DFT results

According to HSE06 ΔSCF on r2SCAN+rVV10 geometries, a surface O atom (bonded to 3 Hf; 1.0 Å below the surface's top heavy atom; one of 6 alike) of pristine monoclinic HfO₂(-111) (remark: its lab check passed, but had no case like this) has a binding energy E_b of the oxygen 1s level with respect to the vacuum level on a scale anchored to one measured peak of 535.03 eV and an O 1s relative binding energy (substrate line set to zero) of -0.45 eV.

According to PBEsol ΔSCF on r2SCAN+rVV10 geometries, a surface O atom (bonded to H and Si, and to Hf of the adsorbate; 0.7 Å below the adsorbate-free surface's top heavy atom) beside the adsorbed product of the step O-H* + O-Hf(OH)3* → (O)2Hf(OH)2* + H2O (earlier: HfCl4 binds at O-H and loses Cl as HCl, then H2O replaces the grafted group's Cl with OH, releasing HCl (three times)) on am-SiO₂ with a surface OH concentration of 4.1 per nm² (θ = 0.69 nm⁻²) (remark: its lab check passed, but had no case like this; one small patch, and a learned potential made the glass; the surface is metastable, as it has a lower form; the product may have lower forms) has an O 1s binding energy (referenced to the vacuum level of the adsorbate-free surface, calibrated to one measured line) of 539.57 eV and an O 1s relative binding energy (substrate line set to zero) of 1.41 eV.

At the r2SCAN ΔSCF on r2SCAN+rVV10 geometries level, a surface O atom (bonded to H and 2 Al, and to Zr of the adsorbate; donating 2 H bonds to O; level with the adsorbate-free surface's top heavy atom; one of 2 alike) beside the adsorbed product of the step O-H* + ZrCl4 → O-ZrCl3* + HCl on α-Al₂O₃ (0001) (hydroxylated, bridging OH: 15.3 nm⁻²) (θ = 0.73 nm⁻²) (remark: its lab check passed, but had no case like this; the product may have lower forms) shows an O 1s binding energy (referenced to the vacuum level of the adsorbate-free surface, calibrated to one measured line) of 535.94 eV, an O 1s relative binding energy (substrate line set to zero) of 1.70 eV, an O 1s CLS in the initial-state approximation, relative to the substrate peak of 1.28 eV and an O 1s core-level shift from the substrate line (final-state part only) of 0.42 eV.